{"formula": "Rb2Na3ReO6", "sg": "C2/m", "case": "Pr on Na's site, site 4h at 0 0.17 0.5", "xc": "r2SCAN with HSE06 band edges", "remark": "further charges may be stable", "N_unpaired (excluding 4f, q = +2)": 0.00, "N_unpaired (excluding 4f, q = +1)": 1}